{"formula": "Ag2HgSiS4", "sg": "I-42m", "xc": "r2SCAN+rVV10", "density [g/cm³]": 5.39, "energy above competing phases [meV/atom]": 11, "cohesive energy [eV/atom]": 3.43}
{"formula": "TaNi6In", "sg": "P63/mmc", "xc": "r²SCAN", "density [g/cm³]": 10.99, "energy above competing phases [meV/atom]": 63, "cohesive energy [eV/atom]": 4.96, "states at Fermi level [per eV per atom]": 0.18}
{"formula": "BaAu2In", "sg": "Pnma", "xc": "r²SCAN", "density [g/cm³]": 9.98, "energy above competing phases [meV/atom]": 42, "cohesive energy [eV/atom]": 3.48, "states at Fermi level [per eV per atom]": 0.30}
{"formula": "CsK2Ag3As2", "sg": "R-3m", "xc": "r2SCAN+rVV10", "density [g/cm³]": 5.05, "energy above competing phases [meV/atom]": -22, "cohesive energy [eV/atom]": 2.73}
{"formula": "Pt2InSe3", "sg": "P-3m1", "xc": "vdW-DF3-opt2", "density [g/cm³]": 9.55, "energy above competing phases [meV/atom]": -12, "states at Fermi level [per eV per atom]": 0.23}
{"formula": "Sr2Pd3Tl5", "sg": "Cmc21", "xc": "r²SCAN", "density [g/cm³]": 10.17, "energy above competing phases [meV/atom]": 11, "cohesive energy [eV/atom]": 3.06, "states at Fermi level [per eV per atom]": 0.51}
{"formula": "RbPd2Tl9", "sg": "P6/mmm", "xc": "r²SCAN", "density [g/cm³]": 10.12, "energy above competing phases [meV/atom]": 3, "cohesive energy [eV/atom]": 2.43, "states at Fermi level [per eV per atom]": 0.35}
{"formula": "rubidium bromate", "sg": "R3m", "xc": "r²SCAN", "density [g/cm³]": 3.94, "energy above competing phases [meV/atom]": 134, "cohesive energy [eV/atom]": 2.80}
{"formula": "Sc2BiTe", "sg": "Pbcm", "xc": "r²SCAN", "density [g/cm³]": 6.62, "energy above competing phases [meV/atom]": -17, "cohesive energy [eV/atom]": 4.26, "states at Fermi level [per eV per atom]": 0.50}
{"formula": "cubic nickel disulphide", "experiment": "density = 4.45 g/cm³ (vaesite, calculated from X-ray cell)", "xc": "r²SCAN", "density [g/cm³]": 4.42, "energy above competing phases [meV/atom]": -52, "cohesive energy [eV/atom]": 3.95}
{"formula": "Ca4SiO6", "sg": "R-3c", "xc": "r²SCAN", "density [g/cm³]": 3.62, "energy above competing phases [meV/atom]": 166, "cohesive energy [eV/atom]": 5.84}
{"formula": "bis(guanidinium) hexafluorosilicate", "sg": "C2/m", "xc": "r2SCAN+D4", "density [g/cm³]": 1.78, "energy above competing phases [meV/atom]": -1}
{"formula": "K2BeO2", "sg": "P21/c", "xc": "r²SCAN", "density [g/cm³]": 2.50, "energy above competing phases [meV/atom]": -1, "cohesive energy [eV/atom]": 4.24}
{"formula": "barium gallate", "sg": "P21/m", "xc": "r²SCAN", "density [g/cm³]": 6.15, "energy above competing phases [meV/atom]": 109, "cohesive energy [eV/atom]": 5.03}
{"formula": "K2Cu3GaSe4", "sg": "C222", "xc": "r2SCAN+rVV10", "density [g/cm³]": 5.05, "cohesive energy [eV/atom]": 3.53}
{"formula": "Hf2ReZn", "sg": "Fm-3m", "xc": "r²SCAN", "density [g/cm³]": 14.29, "energy above competing phases [meV/atom]": 53, "cohesive energy [eV/atom]": 5.77, "states at Fermi level [per eV per atom]": 0.44}